DFT results

* interstitial O at the Σ11 (113)[1-10] symmetric tilt grain boundary in L12 Al3Sc, A = 1.11 nm² per solute: RPBE (remark: not checked against measurements) change in ideal work of separation per segregant atom, Rice-Wang thermodynamic model, segregant at its most favourable site on either fracture surface (negative if embrittling) -0.48 eV
* surface reaction Rh(CH$_{2}$CHCH$_{2}$)$_{2}$_ads → Rh(CH$_{2}$CHCH$_{2}$)(CH$_{2}$CHCH)_ads + H_ads on single-crystal Rh(211): harmonic transition-state theory on optB88-vdW//rev-vdW-DF2 (remark: the same calculation in rev-vdW-DF2 missed its lab check on barriers) log10(k$_{1}$/s⁻¹), forward step, T = 200 °C 8.3, log10(k$_{1}$/s⁻¹), forward step, T = 300 °C 9.2, log10(k$_{1}$/s⁻¹), forward step, T = 400 °C 9.8, log10 of the reverse rate coefficient in s⁻¹ per surface site at 300 °C, for unit coverages of the reacting species 6.5
* ionization of [Pt(OH)$_{2}$(H$_{2}$O)$_{4}$]²⁺ in water to H⁺ and the conjugate base [Pt(OH)$_{3}$(H$_{2}$O)$_{3}$]⁺: LC-ωPBE-D3(BJ)/SMD//B3LYP-D4 with no outer waters and a literature proton hydration energy (remark: the same calculation in ωB97M-V/SMD missed its lab check; the method's mean absolute error on like measurements is 4.1 log units) acid dissociation constant (pKa) at 25 °C -6.2
* rutile SnO$_{2}$, substitutional magnesium impurity at the tin site, charge -1, spin 1/2, about Cs symmetry, nucleus: Sn with 6 O at 2.01 to 2.14 Å, 2.14 Å from the atom with the most spin: HSE (remark: the isotropic part lacks core polarization) ¹¹⁹Sn isotropic hyperfine parameter 137 MHz, ¹¹⁹Sn dipolar hyperfine coupling T (A∥ = a$_{iso}$ + 2T) 5.59 MHz
* gas-phase dissociative ionization e⁻ + GaCl(OEt) → Ga(OEt) + Cl⁺ + 2 e⁻: CCSD(T)//ωB97X-D3(BJ) (remark: not checked against measurements) thermochemical threshold E$_{th}$(0 K) 14.99 eV
* HfO2 (space group Pca21), interstitial F: r²SCAN Bader charge on F for defect charge state q = +1 -0.78 e, Bader charge on F for defect charge state q = -1 -0.80 e
* wurtzite Al$_{0.67}$Sc$_{0.33}$N doped with 16.7% B on the cation sites, (0001) film, +2% biaxial strain, Al$_{24}$Sc$_{16}$B$_{8}$N$_{48}$ SQS cell, homogeneous polarization switching via the h-BN-like structure: HSE06 on r2SCAN+rVV10 geometries (remark: not checked against measurements) activation barrier for ferroelectric switching 215.0 meV per formula unit
* amorphous multicomponent oxide with In, Ga and Zn cations in a mole ratio of 2:1:2, O atom (bonded to 3 In and 1 Zn; 3.80 Å from the defect) at interstitial H (charge -1; as a hydroxyl; nearest metals Ga at 2.3 Å, In at 2.4 Å, In at 2.6 Å, Zn at 2.7 Å and In at 2.9 Å): LAK on r2SCAN geometries (remark: such values missed their lab check; a learned potential made the glass; metals trap two of the electrons, and in HSE06 such forms are almost never as stable as charge +1) ¹⁷O quadrupole coupling constant (C_Q) 2.31 MHz
* Rh monomer at an A step (square microfacet) on Ir(111): transition-state theory on RPBE with r2SCAN+rVV10's prefactor (remark: the same calculation in r2SCAN+rVV10 missed its lab check on barriers; the prefactor is assumed, and may be tenfold off) exchange-mediated step-descent rate per path, 25 °C 0.12 s⁻¹, exchange-mediated step-descent rate per path, 100 °C 59 s⁻¹, exchange-mediated step-descent rate per path, 250 °C 67000 s⁻¹, exchange-mediated step-descent rate per path, 400 °C 3.3e+06 s⁻¹
* β-Si$_{3}$N$_{4}$(10-10) surface with 4.5 NH$_{2}$ and 4.5 NH groups per nm², Cl atom (bonded to Hf; one of 4 alike) of intact adsorbed HfCl4, adsorbed at an areal density of 0.76/nm²: r2SCAN on r2SCAN+rVV10 geometries ground-state QTAIM charge of Cl -0.64 e, QTAIM charge of Cl in the presence of the core hole, including the hole's charge 0.08 e, Bader electrons gained by the adsorbate upon core-hole creation (overestimates the charge transfer) 0.14, range of initial-state Cl 2p3/2 core-level shifts among like atoms (max − min) 0.31 eV
* porous organosilicate glass (SiCOH) with two methyl groups to three Si (modelled as Si27C18O45H54), one Ar atom, at one cell's lowest site, centred 2.83 Å from the nearest atom of the undisturbed glass, closest contact Ar to H 2.98 Å: rev-vdW-DF2 on r2SCAN+rVV10 geometries (remark: not checked against measurements; the glass is a bond-switching model) insertion energy (from the gas phase, negative when bound) -0.19 eV
* F occupying the oxygen site in underdense a-InGaZnO$_{4}$ (ρ = 4.75 g cm⁻³): HISS (remark: a learned potential made the glass; not checked against measurements) site-to-site standard deviation of the oxygen vacancy filling energy (from ½F$_{2}$, charge 0 → +1, E$_{F}$ at the conduction band minimum) 0.43 eV
* bare NiSi(010), in the setting Pnma, whose b is the shortest axis, C atom (bonded to O and Co, and to Ni of the surface) of intact adsorbed Co(CO)3(NO), coverage 0.89 per nm²: r2SCAN ΔSCF on r2SCAN+rVV10 geometries (remark: not checked against measurements; the thin slab distorts; the surface is metastable, as it has a lower form; partly dissociated, with a bond stretched by over 18%; a bond of the surface opens) C 1s BE shift (adsorbate-free surface WF added, ref. C bound to O and Co in Co(CO)$_{3}$(NO) gas) -3.25 eV, initial-state part of the C 1s shift (relative to C bonded to O and Co in gaseous Co(CO)3(NO), after adding the adsorbate-free surface's work function) -0.08 eV, final-state (screening) part of the C 1s shift (relative to C bonded to O and Co in gaseous Co(CO)3(NO), after adding the adsorbate-free surface's work function) -3.17 eV
* initially bare AlN(10-10), after adsorbing 8.6 H per nm², reaction H(g) → H(surface), 0.93 nm² cell: HSE06//r2SCAN+rVV10 (remark: not checked against measurements) mean reaction energy between zero coverage and this coverage -3.16 eV
* the aqueous equilibrium [Pd(H2O)4]²⁺ + C2H2N3⁻ ⇌ [Pd(C2H3N3)(OH)(H2O)2]⁺ + H2O, ligand, in any protonation state: 1,2,4-triazole: ωB97M-V/C-PCM//B3LYP-D4 with no outer waters (remark: the same calculation in ωB97M-V/SMD missed its lab check) common logarithm of the equilibrium binding constant at 25 °C 30.7
* gas-phase reaction BHCl2 → BCl2 + H: r2SCAN-D4//PBE0-D3(BJ) (remark: not checked against measurements) enthalpy change for the reaction at 298 K 414.4 kJ/mol
* polar orthorhombic (Pca21) HfO$_{2}$ with Sr on 3.12% of the cation sites and compensating vacancies on 1.56% of the O sites, (111) layer under equibiaxial strain of +1%, one Hf$_{31}$SrO$_{63}$ special quasi-random cell, domain-wall-free switching through Pbcm with oxygen displaced across the cation layers: GGA-PBEsol (remark: not checked against measurements) activation barrier for ferroelectric switching 164.0 meV per formula unit, energy of the switched state referenced to the as-built state, dopants staying on the same sites -0.2 meV per formula unit, switched charge density along c divided by two (P$_{s}$) 67.1 μC/cm²
* the reaction CH3N(CH3)CH2CHN(CH2)CH3* → CH3N(CH3)CH2CHN(CH)CH3* + H* on Al/Co-terminated CoAl(110): rev-vdW-DF2 (remark: not checked against measurements) ΔE$_{rxn}$ (species adsorbed separately) -0.43 eV
* clean Ru(0001), (ethylcyclopentadienyl)(pyrrolyl)ruthenium adsorbed on a full inhibitor layer of acetylacetone (enol) (bound by Hacac → C5H7O2* + ½ H2; 2.5 per nm²), A = 1.57 nm², P = 10 Pa: transition-state theory on r2SCAN+rVV10 (remark: not checked against measurements; with estimated vibrations) log₁₀ of the equilibrium fractional surface coverage of the undissociated molecule at 250 °C, reactions excluded -5.9
* gas-phase reaction SiI3N(C(CH3)(NCH3))(CH3) → SiI2N(C(CH3)(NCH3))(CH3) + I: a collision-limit estimate on ωB97M-V//PBE0-D3(BJ) with Lindemann falloff (remark: not checked against measurements) upper bound on the rate constant as log10(k/s⁻¹), 300 °C, 100 Pa N$_{2}$ -6.2
* Σ3 [1-10] asymmetric tilt grain boundary with (33-1)/(1 1 13) boundary planes in fcc Cu: GGA-PBEsol (remark: the same calculation in r2SCAN missed its lab check) excess energy of the grain boundary per unit area 0.594 J m-2
* isolated neutral P–I diatomic system, lowest state identified, atoms colliding head-on, vs. initial relative kinetic energy: scalar-relativistic LDA (remark: not checked against measurements) closest-approach distance at 1000 eV 0.571 Å, closest-approach distance at 3000 eV 0.3836 Å
* heavily doped SiGe (F-43m) with 3.12% substitution of Si by In ([In] = 7.3×10²⁰ cm⁻³), ordered alloy phase, periodic dopants in the neutral charge state, undoped r2SCAN lattice vectors, spin-orbit effects omitted: r²SCAN (remark: not checked against measurements) rms hole–impurity matrix element times supercell volume at momentum transfer 0.57 Å⁻¹, 0.34 eV from the band edge 110 eV Å³
* InF$_{3}$(01-12) surface, reaction In* + 3 F* + 2 H2(g) → In vacancy + InH2F(g) + 2 HF(g) at a top In atom (originally bonded to 6 F), A = 1.17 nm² per surface cell: HSE06-D3(BJ)//r2SCAN+rVV10 (remark: r2SCAN+rVV10 missed its lab check on which materials etch) overall ΔE per removed atom 5.10 eV
* reaction Ti(C2H4)CpCl2* → TiCpCl2* + C2H4* on Al-terminated γ-TiAl(110): optB88-vdW//rev-vdW-DF2 (remark: the same calculation in rev-vdW-DF2 missed its lab check) E$_{TS}$ − E$_{IS}$, with the adsorbed reactant as initial state 0.40 eV
* wurtzite InN (space group P6$_{3}$mc), substitutional silicon impurity at the indium site: r2SCAN with HSE06 band edges (remark: a further charge may be stable; this method missed its lab check) highest stable charge state 1 e, lowest stable charge state 0.00 e
* a-In-Ga-O (cation ratio In:Ga = 1:5), In atom (neighbours O at 2.05, 2.06, 2.11, 2.19 and 2.27 Å; nearest metal Ga at 3.24 Å; 4.85 Å from the defect) at an O vacancy holding two H (charge +1; as H2; the missing O was bonded to 1 In and 2 Ga; nearest metals Ga at 1.9 Å, Ga at 2.2 Å, In at 2.4 Å, Ga at 3.3 Å and Ga at 3.6 Å): LAK on r2SCAN geometries (remark: a learned potential made the glass; this form is never the stable one in HSE06) N$_{s}$↑ − N$_{s}$↓ in the atom's PAW sphere 0.005 electrons, α minus β p-electron population in the atom's PAW sphere 0.002 electrons, d-orbital spin population in the atom's PAW sphere 0.000 electrons
* gaseous [LiI]2, name: lithium iodide dimer: ωB97M-V//ωB97X-D3(BJ) Li 2s weight in the excess-electron MO of the rearranged anion 85 %, share of the molecular orbital holding the rearranged anion's excess electron that falls outside the free atoms' occupied shells 9 %, root-mean-square (RMS) radius of the attached electron's orbital in the structurally rearranged anion 2.9 Å
* 4H-SiC(0001), with one H on each top Si atom, after adsorbing 3.1 HCl per nm², A = 0.98 nm² per surface cell: r2SCAN+rVV10 (remark: a rebuilt layer, which a real surface needn't reach; on the hexagonally stacked one of this polytype's two terraces) total number of ruptured back bonds in the cell 3
* an isolated pair of neutral Ge and Hf atoms, lowest electronic state found, classical scattering by the repulsive part of the potential, Ge striking Hf at rest, by laboratory energy: scalar-relativistic r2SCAN (remark: not checked against measurements) elastic stopping cross section at 141 eV 263 eV Å², elastic stopping cross section at 422 eV 505 eV Å², elastic stopping cross section at 1407 eV 954 eV Å², elastic stopping cross section at 4221 eV 1610 eV Å²
* YSi (space group Cmcm), Si_Y–V_Y defect complex: RPBE (remark: not checked against measurements) complex binding energy (Y vacancy and Si on Y's site, energy cost of separating the pair) 0.25 eV
* t-phase ZrO$_{2}$ (P42/nmc) with 6.25% Ga (cation-site basis) and 1.56% compensating O vacancies (O-site basis), epitaxially strained to the (001) plane of the polar phase at -1% biaxial strain, in its own lowest-energy orientation, single Zr$_{30}$Ga$_{2}$O$_{63}$ SQS: r2SCAN+rVV10 Born effective charge Z* of Ga (average) 3.33 e, Born effective charge Z* of Zr (average) 5.39 e, Born effective charge Z* of O (average) -2.67 e